Calculated properties

Q: What does SevenNet-l3i5 (machine-learned potential) give for a RhNi₃(100) slab (space group I4/mmm) (thickness t = 5.3 Å)?
A: The specific surface energy is 2.09 J m-2.